GAM gives a neutral vacant Mg site (site 1 of 3) in Mg3ZrIr4 [P4/mmm] (supercell of 32 atoms) a DOS within ~0.4 eV of EF of 0.535 states/eV per atom.
HSE gives a neutral V vacancy (site 2 of 2) in monoclinic V6C5 [C2/m] (33-atom cell) a DOS within ~0.4 eV of EF of 0.316 states/eV per atom.
HSE gives Ca4Au3Bi [R-3m] a DOS within ~0.4 eV of EF of 0.379 states/eV per atom, an isotropic shear modulus μ (Hill approximation) of 18.45 GPa, a VRH Young's modulus of 47.78 GPa, a single-crystal elastic constant C11 of 76.62 GPa, a single-crystal elastic constant C12 of 35.48 GPa and a single-crystal elastic constant C13 of 27.24 GPa.
r2SCAN+SOC predicts that Ag substituting for Mg in MgScZnIn [F-43m] (1 in 8) has a DOS within ~0.4 eV of EF of 0.342 states/eV per atom.
rMS-RPBEl predicts that Pd5AgP [P4/mmm] has a DOS within ~0.4 eV of EF of 0.571 states/eV per atom.
GGA-PBEsol predicts that a neutral W vacancy in WMoRh2 [Pmm2] (32-atom cell) has a DOS within ~0.4 eV of EF of 0.849 states/eV per atom.
optB88-vdW gives a neutral vacant Pt site in SrPt2O6 [P-31m] (supercell of 27 atoms) a DOS within ~0.4 eV of EF of 0.866 states/eV per atom.
vdW-DF-cx gives a neutral vacant Au site in SrAuZn2Sn [I4mm] (supercell of 25 atoms) a DOS within ~0.4 eV of EF of 0.388 states/eV per atom.
GGA-PBEsol predicts that a neutral Te-on-Pd antisite (next to 2 Sb and 4 Te) in Pd2SbTe3 [P-3] (supercell of 36 atoms) has a DOS within ~0.4 eV of EF of 0.485 states/eV per atom.
r²SCAN gives Mg3ScNi4 [P4/mmm] (remark: doubtful: the average over energy may be far from the value at the Fermi level itself, and can even change the other way) a DOS within ~0.4 eV of EF of 0.520 states/eV per atom.
r2SCAN+rVV10 predicts that Cr on the Si site in D03 triiron silicide (1-in-8 replacement) (remark: doubtful) has a DOS within ~0.4 eV of EF of 0.742 states/eV per atom, a degree of spin polarisation around EF of -41.94 %, a cell spin magnetic moment of 51.31 μB and a maximum atom-resolved spin moment of 2.711 μB.
rVV10 gives Sb on the S site (site 1 of 7) in Ta2Sn2S7Se [P3m1] (1-in-28 replacement) a DOS within ~0.4 eV of EF of 0.382 states/eV per atom.
LDA predicts that Li on the Ga site in Ca3Mg2Ga [C2/m] (1-in-6 replacement) has a DOS within ~0.4 eV of EF of 0.724 states/eV per atom.
vdW-DF-cx predicts that Ru3IrCu2Al6 [P4/mmm] has a DOS within ~0.4 eV of EF of 0.478 states/eV per atom.
LDA gives Pb substituting for Sb in Ca5Sb3 [P63/mcm] (1 in 12) a DOS within ~0.4 eV of EF of 0.317 states/eV per atom.
LDA predicts that O on the B site in dichromium boride (Cr2B) [I4/mcm] (25% O substitution) has a DOS within ~0.4 eV of EF of 0.948 states/eV per atom.
v2-sregTM predicts that Sr2Ca3LaTe6 [C2/m] has a DOS within ~0.4 eV of EF of 0.278 states/eV per atom.
GGA-PBEsol predicts that Ba3NbTi2O9 [P-3m1] has a DOS within ~0.4 eV of EF of 0.198 states/eV per atom.
GGA-PBEsol gives ScTi5N6 [C2/m] a DOS within ~0.4 eV of EF of 0.381 states/eV per atom.
HSE predicts that Ti5Mo3Al4N4 [P3m1] has a DOS within ~0.4 eV of EF of 0.395 states/eV per atom.
GGA-PBEsol predicts that Mn on the Sc site in rocksalt scandium monosulphide (1-in-16 replacement) has a DOS within ~0.4 eV of EF of 0.519 states/eV per atom, a degree of spin polarisation around EF of -6.96 %, a cell spin magnetic moment of 3.964 μB and a maximum atom-resolved spin moment of 3.895 μB.
MS-PBEl gives Mo3Pb [Pm-3n] a DOS within ~0.4 eV of EF of 0.625 states/eV per atom.
r²SCAN gives Pt on the Cu site (6-fold site) in GdCuCd [P31m] (1-in-9 replacement) a DOS within ~0.4 eV of EF of 0.670 states/eV per atom, a degree of spin polarisation around EF of 11.08 %, a cell spin magnetic moment of 70.16 μB and a maximum atom-resolved spin moment of 7.307 μB.
HSE gives Ti substituting for Zr in Zr6C2N [P-31m] (1 in 18) (remark: doubtful: the cells may differ in a second way, such as a distortion that only some of them made, so their differences needn't come from the stated change) a DOS within ~0.4 eV of EF of 0.514 states/eV per atom.
vdW-DF-C09 predicts that FePtCu2 [I-4m2] has a DOS within ~0.4 eV of EF of 0.713 states/eV per atom, a degree of spin polarisation around EF of -58.79 % and a maximum atom-resolved spin moment of 3.005 μB.
SOGGA gives a neutral vacant Ga site in La5GaAl2 [I4/mcm] (supercell of 32 atoms) a DOS within ~0.4 eV of EF of 1.095 states/eV per atom.
r²SCAN predicts that a neutral Ti self-interstitial in MgZr2Ti [P4/mmm] (supercell of 36 atoms) has a DOS within ~0.4 eV of EF of 0.854 states/eV per atom.
rVV10 gives V substituting for Ta (site 2 of 2) in 4Hb-TaSe2 [P63/mmc] (6.25% V) a DOS within ~0.4 eV of EF of 0.544 states/eV per atom, a degree of spin polarisation around EF of -0.83 % and a maximum atom-resolved spin moment of 1.422 μB.
WC gives LaFeSi3 [I4mm] a DOS within ~0.4 eV of EF of 0.468 states/eV per atom.
HSE predicts that a neutral Mo-on-Ta antisite (next to 10 Mo and 4 Ta) in Ta3Mo5 [I4mm] (32-atom cell) has a DOS within ~0.4 eV of EF of 0.417 states/eV per atom.
MS-B86bl predicts that a neutral In-on-Pd antisite in PtPd4InGe [P4/mmm] (supercell of 28 atoms) has a DOS within ~0.4 eV of EF of 0.221 states/eV per atom.
r²SCAN predicts that TiIrSi [P31m] (remark: doubtful: the average over energy may be far from the value at the Fermi level itself, and can even change the other way) has a DOS within ~0.4 eV of EF of 0.576 states/eV per atom.